1. MoNbS₄ (space group #6): DFT-r2SCAN (remark: doubtful: it includes the strain energy of another functional's geometry) formation energy referenced to the R3m phases of MoS₂ and NbS₂ 8.020 meV atom⁻¹
2. BaSr2ZrAl2O9 (space group P-3m1), -0.5% biaxial strain in the (0001) plane: PET-OMat-S (machine-learned potential) (remark: without LO-TO splitting) highest-frequency Γ mode without LO–TO splitting 753 1/cm
3. Hg6S5Se (space group P31m): PET-OMat-S (machine-learned potential) elastic tensor component C44 13.82 GPa, VRH Poisson's ratio 0.350, speed of sound (longitudinal, polycrystalline) 3.072 km/s, shear sound speed (polycrystalline) 1.475 km/s, ΘD (elastic) 163.3 K
4. CsIn4I5 (space group I4/m): DFT-PBEsol V/N 43 Å^3/atom
5. Sn₅SSe₃Te (space group #160), uniaxial strain ε = +1.5% along [0001]: DFT (LDA) strain energy Es 0.902 meV atom⁻¹, uniaxial stress σ (positive in tension) 0.756 GPa
6. Ta2C (space group R-3m): mBEEF DOS near EF (about ±0.2 eV) 0.578 states/eV per atom, average Fermi velocity 3.953 10⁵ m/s
7. AlV₅ (space group #65), at the lattice parameters of Nb₅Al: DFT-PBEsol (remark: without LO-TO splitting) highest-frequency Γ mode without LO–TO splitting 274 1/cm
8. zinc-blende MgSe (space group F-43m): DFT-PBEsol lattice thermal conductivity (κxx + κyy + κzz)/3 at 300 K 18.41 W/(m·K), isotropic average of the lattice thermal conductivity tensor at 300 K in the absence of isotopic disorder 19.69 W/(m·K)
9. SbRh₃ (space group #221), under biaxial strain of +1.2% in the (001) plane: PET-OMat-S (machine-learned potential) lowest zone-centre optic mode frequency (negative when imaginary) 106.5 1/cm
10. ordered SiS₀.₅Se₁.₅ (space group #8): PET-OMAD-S+D3(BJ) (machine-learned potential) (remark: doubtful: it relaxed to a cell whose proportions differ from the given one's by over 8%) B0 20 GPa
11. AuPt (space group #59): DFT (LDA) formation enthalpy 0.1 eV per atom
12. barium aluminum niobate (space group #225): MACE-MPA-0 (machine-learned potential) Hill-averaged shear modulus GH 93.32 GPa, VRH Young's modulus 234.1 GPa, VRH Poisson's ratio 0.254, speed of sound (longitudinal, polycrystalline) 6.735 km/s, shear sound speed (polycrystalline) 3.867 km/s, ΘD (elastic) 543.1 K
13. NaAsS₂ (space group #15): TASK electron band mass 0.43 m_e
14. rock-salt CaO (space group Fm-3m), +3% shear strain between [110] and [001]: DFT-PBEsol strain energy Es 2.944 meV atom⁻¹, shear stress component 2.329 GPa
15. Ru₂ZrHfSb₂ (space group #115), uniaxial strain ε = +1.2% along [110]: DFT-r2SCAN V/N 21 Å^3/atom
16. SnBa₄GeSeS₇ (space group #1): optB88-vdW (remark: doubtful) harmonic mean of the directional hole effective masses 0.549 m_e